compound	symmetry	case	method	computed electronic band gap [eV]	expt.
CdPbSSe	R3m	+3% biaxial strain in the (0001) plane	r2SCAN+rVV10	1.13	-
zinc-blende ZnS	F-43m	-	PBE+D3(BJ)	2.17	band gap = 3.6 eV (β, 0 K)
Al2GaInSb4	Cm	-	HSE06@PBE	0.95	-
GaBNP	P3m1	-	GW (G0W0 from PBE)	1.41	-